DFT results

A Ga atom (neighbours O at 1.79, 1.85, 1.86 and 1.89 Å; nearest metal Zn at 2.83 Å; 3.77 Å from the defect) at interstitial H (charge +1; as a hydroxyl; nearest metals Ga at 2.4 Å, Zn at 2.4 Å, Zn at 2.5 Å, Zn at 2.8 Å and Ga at 2.9 Å) in InGaZnO4 in the amorphous phase was studied in HSE06 on r2SCAN geometries (remark: such values missed their lab check; a learned potential made the glass), where its quadrupole coupling C_Q of ⁷¹Ga equals -17.4 MHz and its field-gradient asymmetry η equals 0.37.